1. TiW3 (R-3m): r2SCAN electronic density of states near the Fermi level (within about 0.2 eV) 0.847 states/eV per atom, avg. Fermi velocity vF 4.776 10⁵ m/s
2. VAl12 (No. 204): r2SCAN+SOC electronic density of states near the Fermi level (within about 0.4 eV) 0.501 states/eV per atom